formula; space group; case; theory; absorption coefficient α at λ = 589 nm from the HSE06 band structure [per μm]; independent-particle optical dielectric constant from the HSE06 band structure; HSE06 Abbe number
Ca2SnS4; P-4; wavelength: 589; HSE06 with independent particles; 0; 4.43; 16.4